First-principles data

formula  symmetry  theory  heat of formation [eV per atom]
GaMo₄Te₄Se₄  F4̄3m  SevenNet-0 (machine-learned potential)  -0.54